DFT results

[r2SCAN] Sc₃ZrSi₈ in Pmm2: volume-normalised absorption cross-section of a small spherical particle in water over 400–700 nm = 13 μm²/μm³, volume-normalised absorption cross-section of a small spherical particle in water over 700–1350 nm = 5.2 μm²/μm³
[r2SCAN] SrPdCuAs₂ in P4/nmm: volume-normalised absorption cross-section of a small spherical particle in water over 400–700 nm = 28 μm²/μm³, volume-normalised absorption cross-section of a small spherical particle in water over 700–1350 nm = 6.7 μm²/μm³
[r2SCAN] YFeNi4 in P-6m2: volume-normalised absorption cross-section of a small spherical particle in water over 400–700 nm = 15 μm²/μm³, volume-normalised absorption cross-section of a small spherical particle in water over 700–1350 nm = 3.9 μm²/μm³
[r2SCAN] Ca3Mg4Ag4 in Immm: volume-normalised absorption cross-section of a small spherical particle in water over 400–700 nm = 25 μm²/μm³, volume-normalised absorption cross-section of a small spherical particle in water over 700–1350 nm = 2.3 μm²/μm³
[r2SCAN] Ca₂Cu₄AlSi₃ in P4̄m2: volume-normalised absorption cross-section of a small spherical particle in water over 400–700 nm = 24 μm²/μm³, volume-normalised absorption cross-section of a small spherical particle in water over 700–1350 nm = 6.6 μm²/μm³
[r2SCAN] trimanganese carbide in Cmcm: volume-normalised absorption cross-section of a small spherical particle in water over 400–700 nm = 11 μm²/μm³, volume-normalised absorption cross-section of a small spherical particle in water over 700–1350 nm = 4.2 μm²/μm³
[r2SCAN] Ba2LaPtO6 in Fm-3m: volume-normalised absorption cross-section of a small spherical particle in water over 400–700 nm = 2.1 μm²/μm³, volume-normalised absorption cross-section of a small spherical particle in water over 700–1350 nm = 3.6 μm²/μm³
[r2SCAN] K₃Cu₈Se₆ in C2/m: volume-normalised absorption cross-section of a small spherical particle in water over 400–700 nm = 8.0 μm²/μm³, volume-normalised absorption cross-section of a small spherical particle in water over 700–1350 nm = 3.3 μm²/μm³
[r2SCAN] Ca2Rh5B4 in Fmmm: volume-normalised absorption cross-section of a small spherical particle in water over 400–700 nm = 18 μm²/μm³, volume-normalised absorption cross-section of a small spherical particle in water over 700–1350 nm = 4.9 μm²/μm³
[r2SCAN] Zr₃Al₂ in P4/mbm: volume-normalised absorption cross-section of a small spherical particle in water over 400–700 nm = 16 μm²/μm³, volume-normalised absorption cross-section of a small spherical particle in water over 700–1350 nm = 7.8 μm²/μm³
[r2SCAN] Zr₆Ni₂₀P₁₃ in P6̄: volume-normalised absorption cross-section of a small spherical particle in water over 400–700 nm = 15 μm²/μm³, volume-normalised absorption cross-section of a small spherical particle in water over 700–1350 nm = 5.5 μm²/μm³
[r2SCAN] Cu2Au5Zn5 in C2/m: volume-normalised absorption cross-section of a small spherical particle in water over 400–700 nm = 21 μm²/μm³, volume-normalised absorption cross-section of a small spherical particle in water over 700–1350 nm = 1.7 μm²/μm³
[r2SCAN] HfAgB in Cmcm: volume-normalised absorption cross-section of a small spherical particle in water over 400–700 nm = 15 μm²/μm³, volume-normalised absorption cross-section of a small spherical particle in water over 700–1350 nm = 5.9 μm²/μm³
[r²SCAN+rVV10] AgAuSe4 in P21/m: volume-normalised absorption cross-section of a small spherical particle in water over 400–700 nm = 12 μm²/μm³, volume-normalised absorption cross-section of a small spherical particle in water over 700–1350 nm = 2.2 μm²/μm³
[r2SCAN] Zr₂AgIn₅ in Pbam: volume-normalised absorption cross-section of a small spherical particle in water over 400–700 nm = 12 μm²/μm³, volume-normalised absorption cross-section of a small spherical particle in water over 700–1350 nm = 5.2 μm²/μm³
[r2SCAN] Ru2GaAl in P4/mmm: volume-normalised absorption cross-section of a small spherical particle in water over 400–700 nm = 24 μm²/μm³, volume-normalised absorption cross-section of a small spherical particle in water over 700–1350 nm = 3.8 μm²/μm³
[r2SCAN] LaYGa3 in Cmcm: volume-normalised absorption cross-section of a small spherical particle in water over 400–700 nm = 15 μm²/μm³, volume-normalised absorption cross-section of a small spherical particle in water over 700–1350 nm = 5.8 μm²/μm³
[r2SCAN] ThRu₄B₄ in I4₁/acd: volume-normalised absorption cross-section of a small spherical particle in water over 400–700 nm = 10 μm²/μm³, volume-normalised absorption cross-section of a small spherical particle in water over 700–1350 nm = 2.5 μm²/μm³
[r²SCAN+rVV10] Y4BiSe2 in Cmcm: volume-normalised absorption cross-section of a small spherical particle in water over 400–700 nm = 22 μm²/μm³, volume-normalised absorption cross-section of a small spherical particle in water over 700–1350 nm = 8.7 μm²/μm³
[r2SCAN] Y₂ScIr₂ in P4/mbm: volume-normalised absorption cross-section of a small spherical particle in water over 400–700 nm = 13 μm²/μm³, volume-normalised absorption cross-section of a small spherical particle in water over 700–1350 nm = 4.3 μm²/μm³
[r2SCAN] Zr₃BP in Cmcm: volume-normalised absorption cross-section of a small spherical particle in water over 400–700 nm = 13 μm²/μm³, volume-normalised absorption cross-section of a small spherical particle in water over 700–1350 nm = 5.1 μm²/μm³
[r2SCAN] full-Heusler Co₂MnSb: volume-normalised absorption cross-section of a small spherical particle in water over 400–700 nm = 6.4 μm²/μm³, volume-normalised absorption cross-section of a small spherical particle in water over 700–1350 nm = 10 μm²/μm³
[r2SCAN] Sc2TiB6 in P6/mmm: volume-normalised absorption cross-section of a small spherical particle in water over 400–700 nm = 13 μm²/μm³, volume-normalised absorption cross-section of a small spherical particle in water over 700–1350 nm = 12 μm²/μm³
[r2SCAN] NiPd₄In₅ in P4/mmm: volume-normalised absorption cross-section of a small spherical particle in water over 400–700 nm = 25 μm²/μm³, volume-normalised absorption cross-section of a small spherical particle in water over 700–1350 nm = 6.8 μm²/μm³
[r2SCAN] Au₅Zn₂Ga₂ in C2/m: volume-normalised absorption cross-section of a small spherical particle in water over 400–700 nm = 16 μm²/μm³, volume-normalised absorption cross-section of a small spherical particle in water over 700–1350 nm = 3.1 μm²/μm³
[r2SCAN] Ba₆Au₃N₂ in I4/mmm: volume-normalised absorption cross-section of a small spherical particle in water over 400–700 nm = 26 μm²/μm³, volume-normalised absorption cross-section of a small spherical particle in water over 700–1350 nm = 16 μm²/μm³
[r2SCAN] Ca₂Rh₅B₂Sb in P4/mbm: volume-normalised absorption cross-section of a small spherical particle in water over 400–700 nm = 15 μm²/μm³, volume-normalised absorption cross-section of a small spherical particle in water over 700–1350 nm = 6.7 μm²/μm³
[r2SCAN] HfZrRhIr in F-43m: volume-normalised absorption cross-section of a small spherical particle in water over 400–700 nm = 19 μm²/μm³, volume-normalised absorption cross-section of a small spherical particle in water over 700–1350 nm = 5.2 μm²/μm³
[r2SCAN] ScPtGa₄ in Cmcm: volume-normalised absorption cross-section of a small spherical particle in water over 400–700 nm = 11 μm²/μm³, volume-normalised absorption cross-section of a small spherical particle in water over 700–1350 nm = 4.0 μm²/μm³
[r2SCAN] Y₂HfTaN₄ in P2/m: volume-normalised absorption cross-section of a small spherical particle in water over 400–700 nm = 52 μm²/μm³, volume-normalised absorption cross-section of a small spherical particle in water over 700–1350 nm = 2.9 μm²/μm³
[r2SCAN] TaNiSi in P2₁/m: volume-normalised absorption cross-section of a small spherical particle in water over 400–700 nm = 11 μm²/μm³, volume-normalised absorption cross-section of a small spherical particle in water over 700–1350 nm = 4.6 μm²/μm³
[r2SCAN] BaCa5Au6 in P2/m: volume-normalised absorption cross-section of a small spherical particle in water over 400–700 nm = 34 μm²/μm³, volume-normalised absorption cross-section of a small spherical particle in water over 700–1350 nm = 7.0 μm²/μm³